Calculated properties

Calculations on the reaction Al(CH3CH(CH2)CH3)3F* → Al(CH3CH(CH2)CH3)2F* + CH3CH(CH2)CH3* on Al/Ru-terminated RuAl(110) with r2SCAN+rVV10//rev-vdW-DF2 (remark: this method puts whole depositions too far uphill; the slab's lower magnetic state isn't used) yield a reaction energy (each species adsorbed separately) of -1.34 eV.

Calculations on the reaction Al(N(CH3)2)2(Me-amd)* → Al(N(CH3)2)2* + Me-amd* on Al/Cu-terminated θ-CuAl2(101) (Me-amd: N,N'-dimethylacetamidinate) with optB88-vdW//rev-vdW-DF2 (remark: this method puts whole depositions too far uphill) yield a reaction energy (each species adsorbed separately) of 0.26 eV.

With RPBE//rev-vdW-DF2, we obtain for the reaction CH2CNH* → CH2CN* + H* on Hf/N-terminated HfN(100) (remark: not checked against measurements) a reaction energy (each species adsorbed separately) of -0.61 eV.

Calculations on *SiClI → *SiI + *Cl on the Co/Si-terminated CoSi2(110) facet with optB88-vdW//rev-vdW-DF2 (remark: not checked against measurements) yield a reaction energy (each species adsorbed separately) of -0.17 eV.

Calculations on the dissociation of adsorbed CH3CHCHC into adsorbed CH2CHCHC and H on Co(0001) with RPBE//rev-vdW-DF2 (remark: not checked against measurements) yield a reaction energy (each species adsorbed separately) of -0.06 eV.

With RPBE//rev-vdW-DF2, we obtain for the reaction TiCpCl3* → TiCl3* + (Cp)* on Si/Ti-terminated Ti5Si3(0001) (remark: this method puts whole depositions too far uphill; the program warned about an electronic state) a reaction energy (each species adsorbed separately) of -1.31 eV.

Calculations on the etch step (*N)SiF3 + COF2(g) → *N(COF) + SiF4(g) (COF2 breaking the last Si-N back bond; once the site has reacted with 2 HF; the site also has a dative bond) on (0001)-oriented β-Si3N4 covered by NH2 and NH species at respective areal densities of 6.0 and 6.0 per nm² (cell area 1.50 nm²) with r2SCAN+rVV10 (remark: not checked against measurements; other bonds change too; the reference surface relaxed to a lower form) yield a reaction energy (from the separated reactants to the separated products) of -1.09 eV.

Calculations on the dissociation step *CH2C → *CH2 + *C on the (100) facet of Rh with r2SCAN+rVV10//rev-vdW-DF2 (remark: not checked against measurements) yield a reaction energy (each species adsorbed separately) of -0.40 eV.

With r2SCAN+rVV10//rev-vdW-DF2, we obtain for the reaction NH2* + O* → NH* + OH* on the Ir(100) surface (remark: not checked against measurements) a reaction energy (each species adsorbed separately) of 0.09 eV.

With RPBE//r2SCAN+rVV10, we obtain for the etch step (*Ge)2GeF2 → the surface without it + GeF2(g) (GeF2 leaving; once the site has reacted with 1 HF) on hydrogen-terminated germanium (111) with one Ge-H bond per top-layer atom (cell area 1.25 nm²) (remark: r2SCAN+rVV10 missed its lab check on desorption) a reaction energy (to the separated products) of 0.72 eV.

With rev-vdW-DF2//r2SCAN+rVV10, we obtain for the reaction O-H* + O-Al(OH)2* → (O)2Al(OH)* + H2O (condensation; following O-H* + AlMe3 → O-AlMe2* + CH4 and then O-AlMe2* + H2O → O-AlMe(OH)* + CH4 and then O-AlMe(OH)* + H2O → O-Al(OH)2* + CH4; the grafted Al is bonded to one O and one OH of the surface) on hydroxylated α-Al2O3(0001) surface with 15.3 nm⁻² of bridging OH (cell area 1.37 nm²) (remark: not checked against measurements) a reaction energy (to the separated products) of 0.89 eV, a reaction energy (to the separated products, at the best site found) of 0.25 eV, a reaction energy (to the adsorbed products, before desorption) of 0.35 eV and a desorption energy of the gaseous product of 0.54 eV.

Calculations on the reaction MoO2Br2* + SiI3* → MoO2Br* + SiBrI3* on Si-terminated hexagonal MoSi2(10-11) with RPBE//rev-vdW-DF2 (remark: this method puts whole depositions too far uphill; the surface itself rearranges; an adsorbate has partly split) yield a reaction energy (each species adsorbed separately) of 0.25 eV.